formula & theory & remark & result \\
\hline
the reaction N2O* → NO* + N* on Ru(0001) & RPBE//rev-vdW-DF2 & - & reaction barrier measured from the adsorbed reactant 0.05 eV; saddle-point energy with respect to the gaseous reactant -0.15 eV \\
dissociation step *CH$_3$C → *CH$_3$ + *C on the (111) facet of Mo & r2SCAN+rVV10//rev-vdW-DF2 & the same calculation in rev-vdW-DF2 missed its lab check & reaction barrier measured from the adsorbed reactant 1.10 eV \\